Simulation summary

At the DFT-LDA level, ScGe2TaO6 in Pmm2 shows a conduction-band effective mass of 0.55 m_0.
According to DFT (PBEsol), 2H-aluminium phosphide has a conduction-band effective mass of 0.32 m_0.
At the DFT (PBE) level, ordered Mg$_{0.5}$Cd$_{0.5}$Te in R3m ((0001) biaxial strain, ε$_{∥}$ = +1.5%, ε$_{⊥}$ = 0) shows a conduction-band effective mass of 0.11 m_0.
According to r2SCAN meta-GGA, SiO2 in Ima2 has a conduction-band effective mass of 0.59 m_0. Measurements on SiO2 (amorphous) find an electron mass of 0.5 m_e (film, tunnelling effective mass, thermally grown thin oxide, Fowler-Nordheim tunnelling).
According to RPBE, magnesium germanium nitride (MgGeN$_{2}$) in P2$_{1}$/c ((010)-plane biaxial strain: +2%) has a conduction-band effective mass of 0.23 m_0.
According to DFT (PBE), ZrSi$_{3}$O$_{8}$ in C2 has a conduction-band effective mass of 0.73 m_0.
At the LDA (VWN) level, SnGeSi$_{2}$O$_{8}$ in Cmm2 shows a conduction-band effective mass of 0.32 m_0.
At the DFT (PBEsol) level, MgPb$_{4}$S$_{3}$Se$_{2}$ in Cm (+4.5% shear, axes [001] and [010]) shows a conduction-band effective mass of 0.21 m_0.
According to r²SCAN+D3(BJ), demicheleite-(Cl) (BiSCl) in Pnma (+1% biaxial strain in the (001) plane) has a conduction-band effective mass of 0.73 m_0.
At the SCAN level, Ca3S2Se in P-6m2 shows a conduction-band effective mass of 0.61 m_0.
According to vdW-DF-cx, ordered Mg$_{0.6}$Cd$_{0.4}$O in I4/mmm has a conduction-band effective mass of 0.22 m_0.
According to DFT-LDA, SnO in Cmce has a conduction-band effective mass of 0.28 m_0.
According to DFT (PBE), GeSiO4 in C2 has a conduction-band effective mass of 0.65 m_0.
At the rev-vdW-DF2 level, Si2GeO6 in C2 shows a conduction-band effective mass of 0.52 m_0.
At the rev-vdW-DF2 level, WMo$_{3}$S$_{3}$Te$_{5}$ in Pm ((001)-plane biaxial strain: +1.6%) shows a conduction-band effective mass of 0.66 m_0.
According to DFT (PBE), NaCs3H4 in Pmmm has a conduction-band effective mass of 0.49 m_0.
At the DFT (PBE) level, K$_{2}$MgSnO$_{4}$ in F$\bar{4}$3m shows a conduction-band effective mass of 0.40 m_0.
According to DFT-LDA, zinc-blende silicon carbide (-1.5% strain applied along the [001] axis) (remark: doubtful: the result may have an error that comes from the set-up or the analysis) has a conduction-band effective mass of 0.30 m_0. Experiment gives unstrained SiC (zincblende, F-43m) an electron mass of 0.31 m_e.
According to DFT-LDA, Ga$_{2}$SiO$_{5}$ in Pnma has a conduction-band effective mass of 0.34 m_0.
At the mBJ+SOC level, ordered Sn$_{0.25}$Si$_{0.75}$C in P$\bar{4}$3m ((111) biaxial strain, ε$_{∥}$ = +1%, ε$_{⊥}$ = 0) shows a conduction-band effective mass of 0.46 m_0.
According to r2SCAN meta-GGA, ordered Ga$_{0.25}$Al$_{0.75}$N in Cc (remark: doubtful) has a conduction-band effective mass of 0.38 m_0.
At the DFT (PBEsol) level, TaVMoO$_{8}$ in Cm (pressurized to 2.5 GPa) shows a conduction-band effective mass of 1.10 m_0.
At the LAK level, Zr2TiGeO8 in Cm (at 10 GPa) shows a conduction-band effective mass of 2.29 m_0.
According to DFT (PBE), MgCdZn$_{2}$O$_{4}$ in Amm2 has a conduction-band effective mass of 0.18 m_0.